DFT results

Task: estimate the MS-PBEl result for tetragonal CdPbS2 in P4/mmm, tetragonal.
Answer: atomic volume 23.9 Å^3/atom

Task: estimate the optB88-vdW result for orthorhombic ZrTiSi2 in Amm2, orthorhombic.
Answer: N(E) within ~0.2 eV of EF 0.335 states/eV per atom and average Fermi velocity 3.619 10⁵ m/s

Q: What does optB86b-vdW give for monoclinic potassium ozonide (KO3) in P2_1, monoclinic (remark: doubtful: it includes the strain energy of another functional's geometry)?
A: The formation enthalpy is -0.77 eV/atom.
As measured, KO3 (I4/mcm) has a formation enthalpy of -259.4 kJ/mol (298 K).

Q: What does B3LYP give for monoclinic TiSnS2Te2 in C2, monoclinic?
A: The calculated minimum direct energy gap is 2.145 eV.

Q: What does PET-OMat-S (machine-learned potential) give for Ru4GeSi3 in R3?
A: The atomic volume is 13.6 Å^3/atom.

Task: estimate the PBEsol+D3(BJ) result for tetragonal RbLiH2Cl4 in I422, tetragonal.
Answer: hole effective mass mh* harmonically averaged over directions 1.186 m_e

Task: estimate the HSE06+D3(BJ) result for rhombohedral Hf2PtSe6 in R-3, rhombohedral (on the lattice of Hf2ZrSe6).
Answer: calculated VBM–CBM gap 1.21 eV

Task: estimate the HSEsol result for orthorhombic TiPt2 in Immm, orthorhombic.
Answer: atomic volume 14.8 Å^3/atom

Q: What does AM05 give for MgHgS2 in Pmc21?
A: The hole effective mass mh* harmonically averaged over directions is 0.491 m_e.

Task: estimate the r2SCAN+SOC result for orthorhombic WMoRu3Ag3 in Amm2, orthorhombic.
Answer: formation enthalpy 0.44 eV/atom

Task: estimate the PBEsol result for tetragonal CdPtNiZn in I-4m2, tetragonal (remark: without LO-TO splitting).
Answer: top zone-centre optical mode 211 1/cm

Q: What does PBEsol give for trigonal Li3CeBi2 in P-3m1, trigonal (+0.75% biaxial strain in the (10-10) plane)?
A: The maximum spin magnetic moment on a single atom is 0.956 Bohr magnetons, the ΔE vs. the undeformed cell is 0.661 meV atom⁻¹ and the mean in-plane stress σ∥ (positive = tensile) is 0.603 GPa.